the (101) tetragonal Hf2Ge surface (space group I4/mcm) (10.2 Å film) was studied in DFT-HSE06, where its E_vac − E_F equals 3.49 eV.
The (10-10) surface of FeCo3Pd2 (space group P-3m1) (4.5 Å film) was studied in DFT-HSE06, where its N(E) within ~0.2 eV of E_F equals 0.363 states/eV per atom, its spin polarisation in the vicinity of the Fermi level equals -40.26 % and its largest atomic spin magnetic moment equals 3.290 μB.
Within DFT-r2SCAN, the neutral Y vacancy (V_Y) (site 2 of 3) in triclinic Y5CS5 (space group P-1) (33-atom cell) is found to have a mean outward displacement of first-shell atoms from the defect site of 0.115 Å and a maximum change in position of a host atom of 0.364 Å.
Within HISS, a Ru substitutional on Nb (Ru_Nb) in monoclinic GdNbO4 (space group C2/c) (1 in 4) is found to have a largest atomic spin magnetic moment of 6.941 μB.
A Te substitutional on P (Te_P) (next to 1 Al and 3 In) in trigonal ordered In0.25Al0.75P0.5As0.5 (space group P3m1) (1 in 18) was studied in DFT-r2SCAN, where its unit cell dimension a equals 4.022 Å, its unit-cell edge length c equals 13.23 Å, its ⟨d_NN⟩ (dopant site, 4-fold coordination) equals 2.756 Å and its change in cell volume per atom equals 0.904 %.
A Zn substitutional on Ge (Zn_Ge) in cubic ordered V3Sn0.5Ge0.5 (space group Pm-3) (1 in 4) was studied in AM05 (remark: doubtful: it includes the strain energy of another functional's geometry), where its energy of substitution equals 1.99 eV.
Within DFT-r2SCAN, the (100) orthorhombic MgHf2In3 surface (space group Cmmm) (8.3 Å film) is found to have an E_surf of 1.49 J/m².
Within DFT-PBEsol, the (10-10) hexagonal FeGa2Al6 surface (space group P-62m) (18.2 Å film) is found to have a N(E) within ~0.2 eV of E_F of 0.340 states/eV per atom, a spin polarisation in the vicinity of the Fermi level of 4.89 % and a largest atomic spin magnetic moment of 0.599 μB.
Within DFT (LDA), hexagonal ordered Ba0.5Ca0.5GaSi (space group P6_3/mmc) is found to have a N(E) within ~0.4 eV of E_F of 0.397 states/eV per atom.
monoclinic B6As5Sb (space group Pm) was studied in DFT-r2SCAN, where its unit cell dimension a equals 5.963 Å, its cell parameter along the b axis equals 3.439 Å and its unit-cell edge length c equals 8.426 Å.
Within DFT-r2SCAN, neutral Ge on the Ga site (Ge_Ga) in cubic PtGaGe (space group F-43m) (24-atom cell) is found to have a mean outward displacement of first-shell atoms from the defect site of -0.007 Å and a maximum change in position of a host atom of 0.029 Å.
Within DFT-HSE06, the (10-10) hexagonal Zr6CuTe2 surface (space group P-62m) (6.6 Å film) is found to have a calculated bandgap energy of 0.00 eV.